{"compound": "H6 Ir1 Mg1 Tl1", "space_group": "P312, #149", "system": "193Ir Mössbauer spectrum", "method": "r2SCAN meta-GGA", "Mössbauer quadrupole splitting of iridium [mm/s]": 0.86, "principal EFG component Vzz at the Ir site [×10²¹ V/m²]": 5.55, "EFG asymmetry (Ir)": 0.00}
{"compound": "I6 Li1 Na2 Np1", "space_group": "R3, #146", "method": "r²SCAN+rVV10", "E_above_hull [meV per atom]": 37}
{"compound": "copper divanadate (Cu2V2O7)", "space_group": "Fdd2, #43", "system": "at T = 300 K", "method": "r2SCAN meta-GGA", "50% thermal conductivity accumulation frequency [cm⁻¹]": 73, "90% thermal conductivity accumulation frequency [cm⁻¹]": 257}
{"compound": "LuGG garnet", "system": "at T = 300 K", "method": "r2SCAN meta-GGA", "50% thermal conductivity accumulation frequency [cm⁻¹]": 45, "90% thermal conductivity accumulation frequency [cm⁻¹]": 102}
{"compound": "Ba3AuAs", "space_group": "C2/m", "method": "r²SCAN+rVV10", "principal EFG component Vzz at the Au site [×10²¹ V/m²]": 13.0, "EFG asymmetry (Au)": 0.01, "absolute value of eQV_zz/h at the gold nucleus [MHz]": 171, "frequency of the uppermost Au NQR line [MHz]": 85.7, "principal EFG component Vzz at the As site [×10²¹ V/m²]": -1.98, "EFG asymmetry (As)": 0.58}
{"compound": "AlGaSb2 (001) contacted by Sr", "method": "r²SCAN with HSE06 band edges", "remark": "this method failed a lab check: a barrier's change between two contacts on one III–V crystal; this method failed a lab check: a barrier's change between two nitrides or other such compounds on Si or Ge", "electron barrier height [eV]": 0.19, "hole barrier height [eV]": 0.65}
{"compound": "InGaP2 (110) contacted by ScNi2Ga", "method": "r²SCAN with HSE06 band edges", "remark": "this method failed its lab check", "electron barrier height [eV]": 0.65, "hole barrier height [eV]": 1.08}
{"compound": "In2 Ir1 Sc3", "space_group": "Cmmm, #65", "system": "193Ir Mössbauer spectrum", "method": "r2SCAN meta-GGA", "Mössbauer quadrupole splitting of iridium [mm/s]": -1.13, "principal EFG component Vzz at the Ir site [×10²¹ V/m²]": -7.34, "EFG asymmetry (Ir)": 0.05}
{"compound": "Na2PtSe2", "space_group": "Cmc21", "system": "As on Se's site, site 4a at 0 0.22 0.5", "method": "DD-RSH-CAM", "E(1-/0) - E_VBM [eV]": 1.35, "E_CBM - E(1-/0) [eV]": 1.03}
{"compound": "ZrNb2Mn3", "space_group": "P4/mmm", "method": "r2SCAN meta-GGA", "TC [K]": 1380, "T_MFA [K]": 1700, "Curie-Weiss temperature θCW [K]": 1660, "bandwidth of spin-wave excitations [meV]": 732, "spin-wave exchange stiffness D [meV Å²]": 1530, "micromagnetic exchange stiffness [pJ/m]": 29}
{"compound": "Fe2 Ga3", "space_group": "P-3m1, #164", "method": "r²SCAN + SOC", "Fe orbital moment for magnetization along the c axis [μB]": 0.072, "m_orb(Fe) for M ∥ a [μB]": 0.051}
{"compound": "In1 Sb1 Te2", "space_group": "R3m, #160", "method": "HSE06 + SOC", "Seebeck coefficient S (undoped, DOS scattering, 900 K) [μV/K]": 1}
{"compound": "CaLaYAg", "space_group": "P4mm", "method": "r2SCAN meta-GGA", "absolute value of eQV_zz/h at the lanthanum nucleus [MHz]": 29.1, "frequency of the uppermost La NQR line [MHz]": 6.13, "principal EFG component Vzz at the Y site [×10²¹ V/m²]": 2.90, "EFG asymmetry (Y)": 0.12, "principal EFG component Vzz at the Ag site [×10²¹ V/m²]": -1.10, "EFG asymmetry (Ag)": 0.26}
{"compound": "HfZr2IrAg2Al3", "space_group": "Amm2", "method": "r2SCAN meta-GGA", "EFG asymmetry (Hf)": 0.55}
{"compound": "ordered Hg0.5Cd0.5Te", "space_group": "R3m, #160", "method": "r²SCAN+rVV10", "principal EFG component Vzz at the Hg site [×10²¹ V/m²]": -0.169, "EFG asymmetry (Hg)": 0.00, "absolute value of eQV_zz/h at the mercury nucleus [MHz]": 1.58, "frequency of the uppermost Hg NQR line [MHz]": 0.789}
{"compound": "KMgIrCl6", "space_group": "P-31c", "system": "193Ir Mössbauer spectrum", "method": "r²SCAN+rVV10", "Mössbauer quadrupole splitting of iridium [mm/s]": 0.15, "principal EFG component Vzz at the Ir site [×10²¹ V/m²]": 0.99, "EFG asymmetry (Ir)": 0.00}
{"compound": "Mo1 S2 Se6 W3", "space_group": "P3m1, #156", "system": "conduction electrons", "method": "HSE06 + SOC", "maximum power factor per unit relaxation time (PF/τ) at 300 K [×10¹⁰ W/(m K² s)]": 4.3, "maximum power factor per unit relaxation time (PF/τ) at 600 K [×10¹⁰ W/(m K² s)]": 8.4, "maximum power factor per unit relaxation time (PF/τ) at 900 K [×10¹⁰ W/(m K² s)]": 15}
{"compound": "B4 Ba1 Co4", "space_group": "P42/n, #86", "method": "r²SCAN + SOC", "magnetic anisotropy constant K [MJ/m³]": 0.098, "E_MCA [meV per magnetic atom]": 0.015, "μ₀H_K [T]": 1.0, "magnetic hardness parameter κ": 1.47, "upper bound on (BH)_max [kJ/m³]": 11}
{"compound": "Y3NTe3", "space_group": "P21/c", "method": "r²SCAN + SOC", "intrinsic Seebeck coefficient at 600 K [μV/K]": 508}
{"compound": "Al1 Mo1 V1", "space_group": "Cmcm, #63", "method": "r2SCAN meta-GGA", "E_above_hull [meV per atom]": 56}
{"compound": "molybdenum iron boride (Mo2FeB2)", "space_group": "Immm, #71", "method": "r2SCAN meta-GGA", "Curie-Weiss temperature θCW [K]": 112}
{"compound": "C6H5NO7PbS", "space_group": "P-1, #2", "system": "holes in the valence band", "method": "r²SCAN + SOC", "maximum power factor per unit relaxation time (PF/τ) at 900 K [×10¹⁰ W/(m K² s)]": 14}
{"compound": "Be1 Se4 Zn3", "space_group": "P-43m, #215", "system": "missing Zn atom (v_Zn)", "method": "HSE06 hybrid DFT", "remark": "further charges may be stable", "E(0/2+) - E_VBM [eV]": 0.32}
{"compound": "CsIrHF6", "space_group": "P1", "method": "r2SCAN meta-GGA", "absolute value of eQV_zz/h at the iridium nucleus [MHz]": 592, "frequency of the uppermost Ir NQR line [MHz]": 319}